Simulation summary

amorphous GaZnO_x (Ga/Zn = 2/1), O atom (bonded to 2 Ga and 1 Zn; to 2 Ga and 2 Zn without the defect; 2.50 Å from the defect) at an O vacancy (charge +2; the missing O was bonded to 2 Ga and 1 Zn; nearest metals Ga at 2.0 Å, Ga at 2.3 Å, Zn at 2.5 Å, Ga at 3.1 Å and Ga at 3.4 Å) / r2SCAN (remark: not checked against measurements; a learned potential made the glass; includes a lasting rearrangement of the glass; without the cell's charged background, about 0.2 eV higher per unit of positive charge; with the core hole its sign may differ) / initial-state O 1s binding-energy shift (relative to its element's mean in the defect-free film): 0.61 eV / initial-state O 1s binding-energy shift (relative to the same atom without the defect): -0.02 eV
a-InGaZnO (In:Ga:Zn = 1:1:4), O atom (bonded to 1 Ga and 3 Zn; 3.67 Å from the defect) at an O vacancy with one H 4.2 Å away (charge -1; as H on metal; the missing O was bonded to 1 In and 3 Zn; the metals nearest to the vacant site are Ga at 1.5 Å, In at 1.8 Å, Zn at 2.5 Å, Zn at 2.6 Å and Zn at 3.3 Å) / r2SCAN (remark: not checked against measurements; a learned potential made the glass; metals trap two of the electrons, and in HSE06 such forms are almost never as stable as charge +1; without the cell's charged background, about 0.2 eV higher per unit of positive charge; with the core hole its sign may differ) / initial-state O 1s binding-energy shift (relative to its element's mean in the defect-free film): -0.84 eV / initial-state O 1s binding-energy shift (relative to the same atom without the defect): -0.45 eV
a-InGaZnO (In:Ga:Zn = 2:1:2), O atom (bonded to 1 In and 3 Zn; 3.81 Å from the defect) at interstitial H (charge +1; as a hydroxyl; nearest metals In at 2.6 Å, Zn at 2.7 Å, In at 2.7 Å, Ga at 2.7 Å and In at 3.0 Å) / r2SCAN (remark: not checked against measurements; a learned potential made the glass; without the cell's charged background, about 0.2 eV higher per unit of positive charge; with the core hole its sign may differ) / initial-state O 1s binding-energy shift (relative to its element's mean in the defect-free film): -0.22 eV / initial-state O 1s binding-energy shift (relative to the same atom without the defect): 0.21 eV
a-InGaZnO (In:Ga:Zn = 2:3:1), O atom (bonded to 1 In and 2 Ga; 3.28 Å from the defect) at an O vacancy with one H 2.1 Å away (charge -1; as H on metal; the missing O was bonded to 1 In and 2 Ga; the metals nearest to the vacant site are Ga at 1.6 Å, Ga at 1.6 Å, In at 2.3 Å, Ga at 3.5 Å and Ga at 3.8 Å) / r2SCAN (remark: not checked against measurements; a learned potential made the glass; metals trap two of the electrons, and in HSE06 such forms are almost never as stable as charge +1; without the cell's charged background, about 0.2 eV higher per unit of positive charge; with the core hole its sign may differ) / initial-state O 1s binding-energy shift (relative to its element's mean in the defect-free film): 0.45 eV / initial-state O 1s binding-energy shift (relative to the same atom without the defect): -0.07 eV
amorphous In$_{2}$O$_{3}$, O atom (bonded to 3 In; 1.83 Å from the defect) at interstitial H (charge +1; as a hydroxyl; nearest metals In at 2.5 Å, In at 2.6 Å, In at 2.7 Å, In at 2.8 Å and In at 3.0 Å) / r2SCAN (remark: not checked against measurements; a learned potential made the glass; without the cell's charged background, about 0.2 eV higher per unit of positive charge; with the core hole its sign may differ) / initial-state O 1s binding-energy shift (relative to its element's mean in the defect-free film): -0.07 eV / initial-state O 1s binding-energy shift (relative to the same atom without the defect): 0.16 eV
a-InGaZnO (In:Ga:Zn = 3:1:1), O atom (of a hydroxyl; neighbours Ga at 2.07 Å (which has 5 O), Ga at 2.23 Å (6 O), In at 2.26 Å (6 O); H at 0.984 Å; 0.98 Å from the defect) at interstitial H (charge -1; as a hydroxyl; nearest metals Ga at 2.5 Å, In at 2.7 Å, Ga at 2.7 Å, In at 2.9 Å and Ga at 3.1 Å) / r2SCAN (remark: not checked against measurements; a learned potential made the glass; it may ionize in a larger cell; metals trap two of the electrons, and in HSE06 such forms are almost never as stable as charge +1; includes a lasting rearrangement of the glass; without the cell's charged background, about 0.2 eV higher per unit of positive charge; with the core hole its sign may differ) / initial-state O 1s binding-energy shift (relative to its element's mean in the defect-free film): 0.64 eV / initial-state O 1s binding-energy shift (relative to the same atom without the defect): 0.38 eV
a-InGaZnO (In:Ga:Zn = 1:2:1), O atom (bonded to 1 In and 2 Ga; 3.61 Å from the defect) at an O vacancy holding two H (charge +2; as one H on metal and a hydroxyl; the missing O was bonded to 1 In, 1 Ga and 1 Zn; nearest metals Zn at 1.9 Å, Ga at 2.1 Å, In at 2.9 Å, Ga at 3.3 Å and Ga at 3.3 Å) / r2SCAN (remark: not checked against measurements; a learned potential made the glass; without the cell's charged background, about 0.2 eV higher per unit of positive charge; with the core hole its sign may differ) / initial-state O 1s binding-energy shift (relative to its element's mean in the defect-free film): 0.20 eV / initial-state O 1s binding-energy shift (relative to the same atom without the defect): -0.08 eV
amorphous GaZnO_x (Ga/Zn = 1/5), O atom (neighbours Ga at 1.89 Å (which has 4 O), Zn at 1.92 Å (3 O), Zn at 2.06 Å (4 O), Zn at 2.29 Å (4 O); 2.72 Å from the defect) at an O vacancy (charge +2; the missing O was bonded to 1 Ga and 3 Zn; nearest metals Zn at 2.0 Å, Zn at 2.4 Å, Zn at 2.6 Å, Ga at 2.6 Å and Zn at 3.0 Å) / r2SCAN (remark: not checked against measurements; a learned potential made the glass; without the cell's charged background, about 0.2 eV higher per unit of positive charge; with the core hole its sign may differ) / initial-state O 1s binding-energy shift (relative to its element's mean in the defect-free film): 0.52 eV / initial-state O 1s binding-energy shift (relative to the same atom without the defect): 0.64 eV
amorphous InGaO_x (In/Ga = 1/5), O atom (bonded to 2 Ga; 3.18 Å from the defect) at an O vacancy (charge 0; the missing O was bonded to 1 In and 2 Ga; nearest metals Ga at 1.3 Å, Ga at 1.8 Å, In at 2.4 Å, Ga at 3.3 Å and Ga at 3.6 Å) / r2SCAN (remark: not checked against measurements; a learned potential made the glass; with the core hole its sign may differ) / initial-state O 1s binding-energy shift (relative to its element's mean in the defect-free film): -1.36 eV / initial-state O 1s binding-energy shift (relative to the same atom without the defect): -0.06 eV
amorphous In-Ga oxide (In:Ga = 1:2), O atom (bonded to 1 In and 2 Ga; 3.24 Å from the defect) at an O vacancy (charge 0; the missing O was bonded to 1 In and 2 Ga; nearest metals In at 1.7 Å, Ga at 1.8 Å, Ga at 2.8 Å, Ga at 3.1 Å and In at 3.3 Å) / r2SCAN (remark: not checked against measurements; a learned potential made the glass; includes a lasting rearrangement of the glass; with the core hole its sign may differ) / initial-state O 1s binding-energy shift (relative to its element's mean in the defect-free film): 0.27 eV / initial-state O 1s binding-energy shift (relative to the same atom without the defect): 0.06 eV
amorphous InGaO_x (In/Ga = 1/1), O atom (bonded to 2 In and 2 Ga; 2.84 Å from the defect) at an O vacancy with one H 3.4 Å away (charge -1; as H on metal; the missing O was bonded to 3 In and 1 Ga; the metals nearest to the vacant site are In at 1.5 Å, In at 2.0 Å, Ga at 2.2 Å, In at 3.3 Å and Ga at 3.6 Å) / r2SCAN (remark: not checked against measurements; a learned potential made the glass; metals trap two of the electrons, and in HSE06 such forms are almost never as stable as charge +1; without the cell's charged background, about 0.2 eV higher per unit of positive charge; with the core hole its sign may differ) / initial-state O 1s binding-energy shift (relative to its element's mean in the defect-free film): 0.51 eV / initial-state O 1s binding-energy shift (relative to the same atom without the defect): 0.20 eV
amorphous In-Zn oxide (In:Zn = 1:2), O atom (bonded to 4 In; 3.52 Å from the defect) at interstitial H (charge -1; as a hydroxyl; nearest metals Zn at 2.2 Å, In at 2.5 Å, Zn at 2.5 Å, Zn at 2.6 Å and Zn at 2.7 Å) / r2SCAN (remark: not checked against measurements; a learned potential made the glass; it may ionize in a larger cell; metals trap two of the electrons, and in HSE06 such forms are almost never as stable as charge +1; includes a lasting rearrangement of the glass; without the cell's charged background, about 0.2 eV higher per unit of positive charge; with the core hole its sign may differ) / initial-state O 1s binding-energy shift (relative to its element's mean in the defect-free film): -0.43 eV / initial-state O 1s binding-energy shift (relative to the same atom without the defect): -0.34 eV
a-InGaZnO (In:Ga:Zn = 5:1:3), O atom (bonded to 4 In; 3.03 Å from the defect) at an O vacancy holding one H (charge -1; as H on metal; the missing O was bonded to 2 In and 2 Zn; nearest metals In at 1.6 Å, In at 2.0 Å, Zn at 2.1 Å, Zn at 3.2 Å and Zn at 3.5 Å) / r2SCAN (remark: not checked against measurements; a learned potential made the glass; metals trap two of the electrons, and in HSE06 such forms are almost never as stable as charge +1; without the cell's charged background, about 0.2 eV higher per unit of positive charge; with the core hole its sign may differ) / initial-state O 1s binding-energy shift (relative to its element's mean in the defect-free film): 0.32 eV / initial-state O 1s binding-energy shift (relative to the same atom without the defect): 0.11 eV
amorphous InZnO_x (In/Zn = 2/1), O atom (neighbours In at 2.10 Å (which has 4 O), In at 2.11 Å (5 O), In at 2.17 Å (5 O); 1.89 Å from the defect) at an O vacancy (charge +2; the missing O was bonded to 2 In and 1 Zn; nearest metals In at 2.4 Å, Zn at 2.6 Å, In at 2.8 Å, In at 3.0 Å and In at 3.1 Å) / r2SCAN (remark: not checked against measurements; a learned potential made the glass; without the cell's charged background, about 0.2 eV higher per unit of positive charge; with the core hole its sign may differ) / initial-state O 1s binding-energy shift (relative to its element's mean in the defect-free film): 0.48 eV / initial-state O 1s binding-energy shift (relative to the same atom without the defect): 0.42 eV
amorphous In-Ga-Zn oxide (In:Ga:Zn = 1:3:6), O atom (bonded to 1 In, 1 Ga and 1 Zn; 3.46 Å from the defect) at interstitial H (charge -1; as a hydroxyl; nearest metals Zn at 2.3 Å, Zn at 2.3 Å, Zn at 2.6 Å, Zn at 2.7 Å and In at 2.8 Å) / r2SCAN (remark: not checked against measurements; a learned potential made the glass; metals trap two of the electrons, and in HSE06 such forms are almost never as stable as charge +1; without the cell's charged background, about 0.2 eV higher per unit of positive charge; with the core hole its sign may differ) / initial-state O 1s binding-energy shift (relative to its element's mean in the defect-free film): -0.39 eV / initial-state O 1s binding-energy shift (relative to the same atom without the defect): -0.34 eV
a-InGaZnO (In:Ga:Zn = 2:1:3), O atom (neighbours Zn at 1.91 Å (which has 4 O), In at 2.06 Å (5 O), In at 2.14 Å (4 O); 3.15 Å from the defect) at an O vacancy (charge 0; the missing O was bonded to 1 In and 3 Zn; nearest metals In at 1.4 Å, Zn at 1.9 Å, Zn at 2.0 Å, Zn at 2.2 Å and Zn at 3.2 Å) / r2SCAN (remark: not checked against measurements; a learned potential made the glass; with the core hole its sign may differ) / initial-state O 1s binding-energy shift (relative to its element's mean in the defect-free film): -0.21 eV / initial-state O 1s binding-energy shift (relative to the same atom without the defect): -0.56 eV